Ti substituting for W at the coincidence interface of tetragonal WSi2(110) with Ta-terminated WC-type TaN(0001), one solute atom per 0.71 nm², matched at 4:9 surface cells, rotated by 0.2°, TaN strained by 3.1% and 2.3%
functional: r²SCAN
remark: not checked against measurements; an idealized interface, with no sites tried inside the TaN
minimum segregation energy over all sites, relative to a substitutional site in bulk WSi₂ (negative if bound): -0.19 eV

Cu substituting for Si at the tetragonal WSi₂(110)/Ti-terminated TiN(111) coincidence interface, one solute atom per 0.71 nm², matched at 4:9 surface cells, rotated by 0.2°, TiN strained by 1.2% and 0.4%
functional: r²SCAN
remark: not checked against measurements; an idealized interface, with no sites tried inside the TiN
minimum segregation energy over all sites, relative to a substitutional site in bulk WSi₂ (negative if bound): -0.04 eV

Ru substituting for Si at the coincidence interface of tetragonal WSi2(110) with Si-terminated 3C-SiC(111), one solute atom per 0.71 nm², matched at 4:9 surface cells, rotated by 0.2°, SiC strained by -1.7% and -2.5%
functional: PBEsol
remark: not checked against measurements; an idealized interface, with no sites tried inside the SiC
minimum segregation energy over all sites, relative to a substitutional site in bulk WSi₂ (negative if bound): -2.94 eV

Al-for-Si substitution at the (114)[11̄0] symmetric tilt grain boundary in WSi₂ with the C11b structure, substituting for Si 3.1 Å from the boundary plane, one solute atom per 0.82 nm²
functional: r²SCAN
remark: not checked against measurements
segregation energy from substitutional solution in the WSi₂ bulk (negative when the solute is bound): 0.05 eV